Computed values

Cu-Ag compound CuAg7 (Fm-3m), +2% biaxial strain in the (100) plane
functional: r2SCAN
density: 9.971 g/cm³
mean distance to the nearest neighbour: 2.820 Å
shortest distance from Ag to its first shell of neighbours: 2.820 Å
longest distance from Ag to its first shell of neighbours: 2.923 Å
strain normal to the (100) plane: -1.607 %

Sr-Pd compound SrPd5 (F-43m)
functional: WC
remark: doubtful: it includes the strain energy of another functional's geometry
formation energy: -0.23 eV/atom